Relaxed structures from a DFT study of a Si vacancy near the interface of Al2O3 on 4H-SiC(0001)

They can include metastable forms and reference structures, such as a clean host or a free molecule. Learned potentials proposed many of the starting structures, and made any amorphous part.

A periodic cell (Al50C75H4O81Si74, charge -1, net moment 1 μB), relaxed in r2SCAN:
284
Lattice="11.0974 0 0 -0.4268 11.0892 0 0.2194 0.2714 24.2736" pbc="T T T"
C 8.175 0.779 0.121
C 4.277 4.404 0.149
C 10.323 3.06 0.223
C 7.31 3.727 0.213
C 6.487 6.635 0.211
C 0.446 8.178 0.216
C 8.699 8.897 0.219
C 5.587 9.605 0.172
C 0.061 0.073 0.287
C 5.173 1.491 0.312
C 3.433 7.482 0.256
C 2.597 10.439 0.281
C 2.211 2.311 0.377
C 1.292 5.212 0.379
C 9.458 5.958 0.427
Si 4.739 6.166 0.749
Si 6.479 0.238 0.807
Si 8.601 2.502 0.794
Si 5.6 3.246 0.839
Si 6.902 8.384 0.758
Si 9.002 10.664 0.849
Si 0.457 1.82 0.889
Si 7.725 5.432 0.903
Si 1.716 6.991 0.875
Si 3.937 9.161 0.933
Si 0.88 9.877 0.889
Si 3.491 1.038 0.984
Si 2.64 4.031 1.003
Si 9.915 7.679 0.988
Si 10.704 4.72 1.056
C 4.688 6.03 2.618
C 7.134 8.483 2.605
C 6.46 0.281 2.723
C 8.593 2.506 2.727
C 5.601 3.246 2.748
C 3.797 9.262 2.737
C 9.021 10.663 2.749
C 3.466 1.058 2.828
C 0.484 1.791 2.781
C 2.603 4.011 2.849
C 7.73 5.452 2.788
C 1.746 6.954 2.776
C 9.89 7.687 2.841
C 0.889 9.911 2.779
C 10.712 4.725 2.885
Si 1.753 0.54 3.412
Si 9.865 1.291 3.391
Si 6.883 2.006 3.362
Si 3.905 2.78 3.43
Si 8.99 4.219 3.432
Si 6.015 4.993 3.385
Si 3.047 5.762 3.411
Si 8.158 7.177 3.407
Si 2.208 8.681 3.403
Si 10.288 9.429 3.414
Si 7.302 10.155 3.372
Si 4.333 10.861 3.404
Si 0.905 3.495 3.459
Si 0.066 6.463 3.459
C 1.752 0.545 5.307
C 9.863 1.29 5.295
C 6.876 2.017 5.276
C 3.895 2.77 5.318
C 0.905 3.498 5.337
C 9 4.234 5.321
C 6.014 4.985 5.286
C 3.037 5.731 5.307
C 0.053 6.461 5.338
C 8.153 7.198 5.298
C 2.175 8.68 5.305
C 10.288 9.428 5.306
C 7.304 10.153 5.274
C 4.316 10.901 5.3
C 5.163 7.944 5.47
Si 6.447 0.29 5.909
Si 3.465 1.038 5.921
Si 0.475 1.772 5.935
Si 8.572 2.51 5.925
Si 5.606 3.261 5.915
Si 2.616 4.005 5.934
Si 10.714 4.732 5.944
Si 7.719 5.478 5.922
Si 4.742 6.219 5.918
Si 1.763 6.96 5.941
Si 9.86 7.7 5.926
Si 6.872 8.433 5.909
Si 3.885 9.174 5.914
Si 0.903 9.906 5.928
Si 9.003 10.653 5.915
C 6.442 0.29 7.802
C 3.46 1.042 7.812
C 0.477 1.772 7.823
C 8.569 2.514 7.819
C 5.609 3.263 7.81
C 2.613 3.998 7.826
C 10.715 4.732 7.83
C 7.732 5.483 7.809
C 4.743 6.209 7.83
C 1.758 6.947 7.831
C 9.863 7.703 7.809
C 6.878 8.434 7.821
C 3.876 9.18 7.835
C 0.903 9.903 7.82
C 9.003 10.656 7.807
Si 8.136 0.784 8.439
Si 5.173 1.534 8.425
Si 2.189 2.273 8.447
Si 10.28 2.998 8.439
Si 4.324 4.489 8.447
Si 9.436 5.984 8.446
Si 8.577 8.929 8.446
Si 10.718 11.129 8.436
Si 7.309 3.774 8.455
Si 1.329 5.222 8.459
Si 6.455 6.706 8.457
Si 3.465 7.448 8.456
Si 0.473 8.175 8.452
Si 5.591 9.656 8.459
Si 2.604 10.413 8.459
C 8.114 0.78 10.34
C 5.173 1.548 10.303
C 10.267 2.986 10.325
C 4.324 4.482 10.347
C 9.454 6 10.321
C 8.572 8.937 10.328
C 10.722 11.116 10.324
C 2.194 2.279 10.363
C 7.318 3.795 10.376
C 1.327 5.204 10.368
C 6.464 6.699 10.352
C 3.453 7.44 10.362
C 0.48 8.162 10.352
C 5.582 9.652 10.375
C 2.603 10.425 10.37
Si 0.471 1.76 10.907
Si 8.549 2.501 10.9
Si 5.618 3.264 10.928
Si 10.69 4.727 10.946
Si 8.993 10.655 10.914
Si 6.4 0.292 10.984
Si 3.484 1.065 10.964
Si 2.62 4.001 10.953
Si 7.785 5.537 11.039
Si 4.76 6.215 10.954
Si 1.749 6.918 10.971
Si 9.855 7.721 10.967
Si 6.871 8.42 11.005
Si 3.872 9.163 10.963
Si 0.901 9.883 10.957
H 0.499 1.712 12.383
H 4.724 6.187 12.447
O 10.589 4.675 12.532
O 6.176 0.347 12.618
O 3.629 1.158 12.645
O 8.426 2.445 12.565
O 5.606 3.196 12.603
O 2.768 4.018 12.638
O 1.828 6.872 12.64
O 9.746 7.897 12.625
O 6.91 8.282 12.606
O 3.746 9.254 12.621
O 0.878 9.688 12.606
O 9.068 10.74 12.551
O 8.013 5.691 12.677
Al 4.244 10.831 13.48
Al 4.008 2.909 13.566
Al 8.118 7.432 13.564
Al 9.562 1.063 13.749
Al 9.344 4.135 13.653
Al 2.006 8.496 13.679
Al 10.165 9.447 13.694
Al 6.902 2.37 13.756
Al 2.548 5.439 13.926
O 10.317 2.642 14.132
O 10.481 11.14 14.41
O 7.959 1.037 14.61
O 5.135 1.959 14.644
O 7.732 3.78 14.598
O 8.697 8.918 14.623
O 2.712 10.159 14.603
O 3.932 4.408 14.733
O 2.876 7.1 14.732
O 0.467 8.768 14.782
O 2.031 1.708 14.875
Al 1.095 11.079 14.871
Al 0.698 2.827 15.048
O 1.26 4.574 14.96
O 9.757 5.251 15.048
O 5.153 10.463 15.135
O 7.613 6.83 15.24
Al 7.936 5.148 15.734
Al 6.682 11.188 15.78
Al 0.131 5.512 15.98
Al 3.824 9.626 16.069
Al 8.139 8.393 16.225
Al 4.737 1.396 16.254
Al 4.439 4.413 16.419
Al 2.839 7.178 16.491
O 10.95 2.412 16.625
O 0.974 6.905 16.633
Al 0.367 8.63 16.611
O 0.584 10.696 16.613
O 6.23 4.397 16.762
O 4.53 8.01 16.826
O 6.397 1.392 16.895
O 2.314 8.899 16.852
O 7.36 10.02 16.898
O 3.468 11.135 17.021
O 4.051 2.794 17.14
O 9.695 8.463 17.155
O 8.888 5.084 17.317
O 3.25 5.548 17.268
Al 0.226 0.966 17.556
O 0.343 4.719 17.636
Al 6.841 2.958 17.7
Al 10.031 3.587 17.749
O 7.28 7.45 17.715
Al 1.916 10.462 17.854
O 8.523 2.644 18.087
Al 5.619 7.782 18.218
O 1.841 1.124 18.363
Al 1.874 5.185 18.416
Al 8.643 6.498 18.363
O 9.64 11.239 18.518
Al 3.278 2.13 18.585
O 0.581 9.073 18.602
Al 7.115 10.317 18.683
O 5.532 9.492 18.881
Al 9.9 9.097 18.989
O 10.632 2.622 19.219
O 2.375 3.573 19.202
Al 9.141 1.47 19.396
O 6.153 3.467 19.361
O 9.828 7.248 19.427
O 2.674 10.032 19.362
O 7.368 0.817 19.544
O 4.602 1.192 19.466
O 5.35 6.467 19.526
O 8.172 9.29 19.601
O 1.689 6.448 19.683
Al 4.298 10.47 19.682
O 8.13 5.52 19.761
Al 1.778 8.429 19.83
Al 6.469 5.126 19.95
Al 1.007 2.844 20.107
Al 5.906 2.054 20.462
O 3.393 8.153 20.577
Al 9.434 6.286 20.926
O 10.204 9.743 20.875
O 1.51 1.37 21.02
Al 4.413 6.91 21.09
O 9.613 1.181 21.194
O 0.672 4.182 21.182
Al 1.508 5.808 21.432
Al 8.54 9.192 21.397
O 4.526 10.332 21.439
Al 11.149 0.272 21.484
O 1.36 9.067 21.52
O 4.407 2.551 21.592
O 3.415 5.467 21.591
O 11.025 6.832 21.738
O 8.292 7.404 21.713
O 7.198 2.339 21.789
O 6.453 5.15 21.78
O 5.739 7.888 21.85
O 9.25 4.687 22.011
Al 3.023 9.339 22.047
O 7.289 10.361 21.962
Al 2.962 1.436 22.126
Al 8.264 0.948 22.386
Al 7.655 3.956 22.525
Al 5.769 9.605 22.489
Al 3.924 4.053 22.611
Al 6.892 6.789 22.566
Al 0.03 8.48 22.566
Al 10.845 4.195 22.74
O 2.73 10.956 23.008
O 0.389 0.392 23.134
O 3.507 8.004 23.091
O 9.426 9.161 23.079
O 2.584 2.813 23.168
O 1.231 5.25 23.219
H 5.361 1.749 23.492
H 9.723 6.276 23.613

A periodic cell (Al50C75H4O81Si74, net moment 2 μB), relaxed in r2SCAN:
284
Lattice="11.0974 0 0 -0.4268 11.0892 0 0.2194 0.2714 24.2736" pbc="T T T"
C 8.172 0.78 0.12
C 4.273 4.402 0.145
C 10.32 3.061 0.221
C 7.308 3.729 0.21
C 6.481 6.637 0.209
C 0.438 8.183 0.207
C 8.691 8.9 0.223
C 5.583 9.61 0.166
C 0.056 0.074 0.285
C 5.17 1.493 0.31
C 3.426 7.485 0.26
C 2.582 10.454 0.27
C 2.207 2.314 0.372
C 1.288 5.214 0.376
C 9.454 5.96 0.425
Si 4.734 6.16 0.729
Si 6.479 0.245 0.801
Si 8.599 2.504 0.79
Si 5.6 3.249 0.834
Si 6.896 8.385 0.755
Si 8.998 10.667 0.846
Si 0.453 1.822 0.883
Si 7.722 5.433 0.897
Si 1.702 6.994 0.867
Si 3.931 9.172 0.888
Si 0.869 9.875 0.879
Si 3.487 1.049 0.977
Si 2.635 4.033 0.995
Si 9.91 7.681 0.982
Si 10.699 4.721 1.051
C 4.671 6.009 2.606
C 7.115 8.492 2.608
C 6.465 0.286 2.724
C 8.594 2.509 2.725
C 5.598 3.248 2.745
C 3.754 9.309 2.719
C 9.028 10.665 2.747
C 3.466 1.048 2.823
C 0.485 1.789 2.778
C 2.601 4.001 2.843
C 7.726 5.456 2.786
C 1.739 6.95 2.776
C 9.883 7.69 2.838
C 0.903 9.912 2.772
C 10.709 4.725 2.882
Si 1.751 0.543 3.417
Si 9.866 1.295 3.393
Si 6.889 2.015 3.366
Si 3.907 2.781 3.433
Si 8.989 4.221 3.433
Si 6.02 4.988 3.389
Si 3.029 5.748 3.416
Si 8.152 7.18 3.409
Si 2.172 8.661 3.427
Si 10.288 9.426 3.416
Si 7.311 10.162 3.377
Si 4.354 10.902 3.427
Si 0.9 3.494 3.461
Si 0.054 6.459 3.462
C 1.752 0.546 5.308
C 9.863 1.294 5.295
C 6.876 2.021 5.277
C 3.894 2.771 5.317
C 0.903 3.5 5.337
C 8.998 4.237 5.321
C 6.013 4.988 5.286
C 3.033 5.732 5.308
C 0.05 6.462 5.338
C 8.151 7.201 5.298
C 2.173 8.679 5.313
C 10.289 9.43 5.305
C 7.305 10.158 5.276
C 4.319 10.905 5.308
C 5.159 7.951 5.507
Si 6.454 0.296 5.92
Si 3.461 1.044 5.931
Si 0.473 1.775 5.941
Si 8.573 2.514 5.931
Si 5.606 3.262 5.921
Si 2.612 4.003 5.94
Si 10.712 4.733 5.95
Si 7.719 5.48 5.928
Si 4.736 6.205 5.931
Si 9.86 7.702 5.931
Si 6.888 8.442 5.922
Si 3.872 9.19 5.94
Si 0.898 9.912 5.937
Si 9.006 10.658 5.921
Si 1.757 6.955 5.953
C 6.443 0.294 7.806
C 3.459 1.044 7.815
C 0.476 1.774 7.825
C 8.569 2.516 7.82
C 5.608 3.266 7.811
C 2.612 4 7.827
C 10.714 4.733 7.832
C 7.731 5.485 7.811
C 4.742 6.214 7.833
C 1.756 6.948 7.835
C 9.861 7.705 7.809
C 6.875 8.437 7.824
C 3.875 9.183 7.843
C 0.903 9.905 7.822
C 9.003 10.658 7.808
Si 8.137 0.787 8.446
Si 5.173 1.538 8.432
Si 10.28 3 8.445
Si 10.718 11.132 8.443
Si 2.187 2.275 8.454
Si 7.309 3.776 8.461
Si 4.323 4.489 8.454
Si 1.327 5.222 8.466
Si 9.435 5.986 8.451
Si 6.455 6.707 8.465
Si 3.461 7.449 8.466
Si 0.471 8.176 8.459
Si 8.579 8.933 8.452
Si 5.592 9.661 8.469
Si 2.6 10.418 8.469
C 8.115 0.782 10.342
C 5.173 1.551 10.305
C 10.267 2.987 10.327
C 4.324 4.485 10.348
C 9.453 6.002 10.323
C 8.572 8.939 10.329
C 10.722 11.118 10.327
C 2.194 2.281 10.365
C 7.318 3.797 10.378
C 1.326 5.206 10.37
C 6.463 6.702 10.354
C 3.452 7.442 10.365
C 0.479 8.164 10.354
C 5.582 9.655 10.376
C 2.603 10.427 10.372
Si 0.471 1.762 10.913
Si 8.55 2.503 10.906
Si 5.618 3.266 10.934
Si 8.993 10.657 10.92
Si 6.401 0.295 10.988
Si 3.484 1.067 10.969
Si 2.619 4.003 10.958
Si 10.688 4.729 10.95
Si 7.784 5.54 11.044
Si 4.759 6.218 10.96
Si 1.747 6.92 10.976
Si 9.855 7.722 10.972
Si 6.87 8.422 11.009
Si 3.873 9.165 10.969
Si 0.901 9.884 10.963
H 0.501 1.715 12.388
O 10.586 4.676 12.534
H 4.726 6.189 12.452
O 6.178 0.349 12.62
O 3.628 1.157 12.646
O 8.428 2.446 12.567
O 5.604 3.197 12.606
O 2.767 4.018 12.64
O 1.827 6.873 12.641
O 9.745 7.898 12.626
O 6.908 8.286 12.608
O 3.751 9.256 12.623
O 0.88 9.687 12.608
O 9.069 10.741 12.554
O 8.008 5.697 12.677
Al 4.247 10.832 13.485
Al 4.004 2.906 13.573
Al 8.116 7.434 13.567
Al 9.348 4.131 13.662
Al 2.003 8.492 13.685
Al 10.168 9.444 13.7
Al 9.565 1.061 13.756
Al 6.902 2.37 13.76
Al 2.55 5.436 13.933
O 10.321 2.64 14.136
O 10.489 11.138 14.41
O 7.961 1.037 14.611
O 5.137 1.954 14.643
O 7.735 3.779 14.599
O 8.697 8.921 14.623
O 2.712 10.158 14.605
O 3.933 4.406 14.733
O 2.877 7.098 14.733
O 0.465 8.757 14.782
O 2.04 1.713 14.873
Al 1.102 11.086 14.872
O 1.261 4.573 14.962
Al 0.702 2.827 15.052
O 9.758 5.252 15.051
O 5.155 10.462 15.137
O 7.614 6.831 15.242
Al 7.934 5.148 15.734
Al 6.686 11.184 15.78
Al 0.132 5.512 15.98
Al 3.826 9.623 16.069
Al 8.143 8.391 16.225
Al 4.741 1.391 16.255
Al 4.442 4.411 16.419
Al 2.843 7.175 16.491
O 10.956 2.405 16.629
O 0.979 6.9 16.64
Al 0.372 8.626 16.608
O 0.59 10.694 16.613
O 6.233 4.397 16.76
O 4.534 8.009 16.823
O 6.401 1.387 16.897
O 2.316 8.896 16.853
O 7.365 10.019 16.9
O 3.473 11.132 17.026
O 4.055 2.791 17.138
O 9.7 8.462 17.154
O 8.884 5.075 17.319
O 3.255 5.546 17.269
Al 0.231 0.959 17.557
O 0.341 4.715 17.636
Al 6.848 2.956 17.69
Al 10.033 3.581 17.748
O 7.29 7.45 17.718
Al 1.919 10.458 17.855
O 8.527 2.632 18.084
Al 5.626 7.78 18.206
O 1.844 1.119 18.37
Al 1.874 5.183 18.408
Al 8.649 6.491 18.36
O 9.652 11.231 18.531
Al 3.28 2.13 18.579
O 0.582 9.075 18.606
Al 7.117 10.316 18.683
O 5.538 9.486 18.883
Al 9.901 9.091 18.98
O 10.631 2.621 19.227
O 2.378 3.571 19.201
Al 9.148 1.467 19.396
O 6.162 3.461 19.356
O 9.828 7.248 19.426
O 2.682 10.019 19.36
O 4.603 1.192 19.466
O 5.359 6.458 19.513
O 7.367 0.815 19.554
O 8.18 9.298 19.605
O 1.688 6.444 19.68
Al 4.303 10.474 19.667
O 8.137 5.516 19.764
Al 1.779 8.422 19.823
Al 6.477 5.118 19.939
Al 1.012 2.839 20.102
Al 5.923 2.044 20.448
O 3.389 8.136 20.583
Al 9.436 6.286 20.922
O 10.211 9.719 20.908
O 1.517 1.364 21.025
Al 4.422 6.892 21.058
O 9.618 1.169 21.198
O 0.679 4.177 21.184
Al 1.508 5.808 21.424
Al 8.533 9.189 21.396
O 4.519 10.33 21.43
Al 11.156 0.265 21.481
O 1.367 9.074 21.514
O 4.417 2.545 21.594
O 3.419 5.465 21.59
O 11.026 6.833 21.737
O 8.291 7.402 21.715
O 7.203 2.337 21.79
O 6.451 5.146 21.776
O 5.73 7.88 21.847
O 9.251 4.686 22.015
Al 3.029 9.328 22.027
O 7.283 10.358 21.966
Al 2.976 1.431 22.116
Al 8.263 0.944 22.379
Al 7.657 3.955 22.517
Al 0.015 8.499 22.536
Al 5.763 9.6 22.473
Al 3.928 4.049 22.598
Al 6.889 6.784 22.557
Al 10.846 4.194 22.732
O 2.749 10.95 23.021
O 0.4 0.371 23.134
O 3.508 8.022 23.104
O 9.406 9.159 23.09
O 2.592 2.804 23.167
O 1.233 5.248 23.219
H 5.361 1.754 23.49
H 9.723 6.278 23.611

A periodic cell (Al50C75H4O81Si74, charge -2, net moment 2 μB), relaxed in r2SCAN:
284
Lattice="11.0974 0 0 -0.4268 11.0892 0 0.2194 0.2714 24.2736" pbc="T T T"
C 8.209 0.755 0.132
C 4.303 4.357 0.147
C 10.344 3.044 0.221
C 7.325 3.693 0.224
C 6.528 6.599 0.206
C 3.484 7.398 0.173
C 0.485 8.158 0.229
C 8.744 8.865 0.236
C 5.686 9.56 0.16
C 0.107 0.042 0.294
C 5.185 1.439 0.313
C 2.245 2.255 0.359
C 1.321 5.18 0.388
C 9.486 5.936 0.439
Si 4.779 6.104 0.717
Si 6.508 0.211 0.804
Si 8.623 2.479 0.798
Si 5.612 3.199 0.841
Si 6.963 8.339 0.781
Si 0.483 1.798 0.879
Si 7.752 5.399 0.907
Si 1.754 6.967 0.858
Si 4.093 9.008 0.854
Si 9.036 10.636 0.874
Si 3.512 0.966 1.016
Si 2.666 3.986 1.002
Si 9.953 7.658 1.008
Si 0.929 9.84 0.961
C 2.764 10.22 1.02
Si 10.729 4.698 1.063
C 3.472 9.556 2.453
C 4.698 6.031 2.599
C 7.095 8.451 2.633
C 6.439 0.268 2.723
C 8.593 2.497 2.734
C 0.472 1.795 2.781
C 5.603 3.24 2.753
C 7.738 5.438 2.791
C 1.757 6.969 2.767
C 0.773 9.922 2.846
C 8.978 10.654 2.771
C 3.439 1.153 2.868
C 2.601 4.035 2.85
C 10.716 4.721 2.893
C 9.884 7.674 2.86
Si 1.729 0.556 3.427
Si 9.855 1.28 3.396
Si 6.879 1.998 3.364
Si 8.993 4.21 3.436
Si 6.018 4.99 3.377
Si 3.058 5.779 3.406
Si 8.147 7.169 3.414
Si 2.105 8.716 3.387
Si 7.268 10.127 3.38
Si 4.281 10.952 3.374
Si 3.899 2.823 3.453
Si 0.908 3.496 3.462
Si 0.068 6.461 3.461
Si 10.223 9.423 3.454
C 1.742 0.548 5.321
C 9.859 1.284 5.304
C 6.87 2.013 5.28
C 3.895 2.783 5.339
C 0.906 3.497 5.343
C 9 4.228 5.327
C 6.013 4.983 5.284
C 3.04 5.735 5.306
C 0.054 6.46 5.343
C 8.15 7.191 5.307
C 2.176 8.684 5.288
C 10.264 9.42 5.339
C 7.292 10.145 5.284
C 4.304 10.89 5.274
C 5.164 7.938 5.393
Si 6.438 0.281 5.899
Si 3.459 1.039 5.915
Si 0.468 1.772 5.941
Si 8.568 2.505 5.928
Si 5.606 3.266 5.921
Si 2.617 4.013 5.941
Si 10.714 4.73 5.946
Si 7.715 5.474 5.923
Si 4.752 6.244 5.903
Si 1.766 6.96 5.933
Si 9.849 7.692 5.938
Si 6.842 8.417 5.899
Si 3.903 9.151 5.888
Si 0.893 9.905 5.926
Si 8.986 10.647 5.928
C 6.433 0.287 7.799
C 3.458 1.04 7.81
C 0.472 1.772 7.83
C 8.564 2.511 7.825
C 5.608 3.263 7.817
C 2.609 4.001 7.833
C 10.712 4.73 7.836
C 7.729 5.479 7.815
C 4.742 6.207 7.828
C 1.757 6.949 7.829
C 9.859 7.697 7.821
C 6.876 8.431 7.823
C 3.874 9.178 7.823
C 0.9 9.899 7.821
C 8.995 10.655 7.819
Si 8.127 0.781 8.441
Si 5.17 1.533 8.424
Si 2.187 2.272 8.446
Si 10.276 2.997 8.443
Si 4.324 4.492 8.447
Si 3.467 7.448 8.449
Si 8.569 8.925 8.449
Si 10.714 11.126 8.438
Si 7.305 3.772 8.46
Si 1.327 5.224 8.46
Si 9.431 5.981 8.451
Si 6.45 6.706 8.457
Si 0.47 8.172 8.453
Si 5.587 9.65 8.453
Si 2.604 10.408 8.451
C 8.109 0.778 10.343
C 5.17 1.547 10.303
C 10.264 2.985 10.331
C 9.45 5.998 10.328
C 8.57 8.935 10.334
C 10.719 11.114 10.327
C 2.192 2.278 10.363
C 7.314 3.793 10.384
C 4.322 4.481 10.35
C 1.324 5.205 10.372
C 6.462 6.698 10.358
C 3.451 7.44 10.36
C 0.479 8.161 10.356
C 5.579 9.65 10.376
C 2.601 10.423 10.366
Si 0.469 1.759 10.908
Si 8.545 2.498 10.904
Si 5.613 3.261 10.933
Si 10.687 4.727 10.949
Si 8.989 10.653 10.917
Si 6.396 0.29 10.984
Si 3.481 1.062 10.962
Si 2.618 4 10.953
Si 7.782 5.537 11.045
Si 4.756 6.215 10.953
Si 1.749 6.919 10.972
Si 9.854 7.721 10.971
Si 6.868 8.419 11.007
Si 3.87 9.162 10.962
Si 0.9 9.883 10.956
H 0.5 1.711 12.384
H 4.716 6.187 12.448
O 10.587 4.677 12.535
O 6.175 0.349 12.62
O 3.624 1.153 12.642
O 8.421 2.438 12.568
O 5.597 3.19 12.61
O 2.764 4.017 12.639
O 1.832 6.874 12.642
O 9.748 7.898 12.63
O 6.91 8.283 12.61
O 3.743 9.253 12.621
O 0.881 9.693 12.607
O 9.066 10.741 12.555
O 8.014 5.692 12.683
Al 4.247 10.83 13.489
Al 3.991 2.897 13.571
Al 8.118 7.438 13.573
Al 9.339 4.145 13.658
Al 2.019 8.504 13.679
Al 10.17 9.448 13.7
Al 9.557 1.067 13.751
Al 6.897 2.367 13.758
Al 2.555 5.445 13.926
O 10.313 2.648 14.13
O 10.484 11.147 14.409
O 7.955 1.039 14.613
O 5.116 1.941 14.645
O 7.727 3.784 14.595
O 8.704 8.918 14.63
O 2.72 10.165 14.603
O 3.928 4.403 14.736
O 2.892 7.109 14.729
O 0.478 8.776 14.784
O 2.032 1.72 14.856
Al 1.103 11.085 14.863
Al 0.698 2.841 15.04
O 1.259 4.588 14.95
O 9.755 5.258 15.051
O 5.171 10.439 15.128
O 7.606 6.837 15.246
Al 7.915 5.152 15.738
Al 6.678 11.192 15.791
Al 0.134 5.53 15.973
Al 3.843 9.629 16.078
Al 8.142 8.404 16.24
Al 4.723 1.414 16.27
Al 4.434 4.421 16.425
Al 2.856 7.19 16.49
O 10.96 2.436 16.617
O 0.991 6.917 16.622
Al 0.382 8.642 16.62
O 0.595 10.7 16.603
O 6.224 4.401 16.75
O 4.543 8.009 16.838
O 6.383 1.397 16.888
O 2.333 8.91 16.862
O 7.38 10.035 16.903
O 3.47 11.14 17.009
O 4.049 2.809 17.162
O 9.707 8.472 17.155
O 8.87 5.099 17.311
O 3.251 5.56 17.262
Al 0.235 0.978 17.529
O 0.333 4.748 17.626
Al 6.83 2.959 17.698
Al 10.01 3.614 17.725
O 7.279 7.468 17.73
Al 1.926 10.493 17.855
O 8.513 2.641 18.022
O 1.843 1.157 18.324
Al 5.611 7.788 18.257
Al 1.869 5.218 18.409
Al 8.625 6.495 18.375
O 9.662 11.288 18.512
Al 3.271 2.151 18.618
O 0.6 9.056 18.585
Al 7.135 10.326 18.697
O 5.549 9.515 18.87
Al 9.934 9.066 18.998
O 10.566 2.719 19.22
O 2.351 3.608 19.192
Al 9.139 1.501 19.377
O 6.159 3.463 19.356
O 9.834 7.227 19.422
O 2.619 10.118 19.402
O 7.383 0.834 19.527
O 4.591 1.178 19.484
O 5.36 6.467 19.552
O 8.223 9.314 19.609
O 1.714 6.48 19.681
Al 4.286 10.415 19.736
O 8.122 5.503 19.761
Al 1.84 8.423 19.8
Al 6.456 5.121 19.97
Al 0.94 2.945 20.083
O 3.533 8.255 20.418
Al 5.895 2.05 20.464
Al 9.427 6.255 20.924
O 10.278 9.748 20.902
O 1.403 1.499 20.979
Al 4.399 6.987 21.141
O 9.609 1.2 21.169
O 0.648 4.264 21.173
Al 1.494 5.869 21.447
Al 8.599 9.187 21.41
Al 11.161 0.326 21.481
O 4.394 2.645 21.53
O 1.43 8.794 21.515
O 4.633 10.338 21.464
O 3.402 5.531 21.618
O 8.304 7.398 21.687
O 7.187 2.314 21.801
O 6.463 5.13 21.795
O 10.971 6.785 21.769
O 5.792 7.88 21.859
Al 2.926 1.514 21.997
O 9.229 4.664 22.02
O 7.359 10.353 21.971
Al 3.003 9.458 22.055
Al 8.298 0.943 22.388
Al 7.646 3.927 22.537
Al 5.839 9.588 22.48
Al 3.917 4.083 22.601
Al 6.928 6.768 22.561
Al 0.049 8.445 22.573
O 2.527 11.04 22.609
Al 10.841 4.228 22.745
O 3.555 8.011 23.008
O 9.45 9.086 23.097
O 0.227 0.358 23.151
O 2.595 2.826 23.161
O 1.241 5.259 23.23
H 5.332 1.702 23.494
H 9.747 6.272 23.625
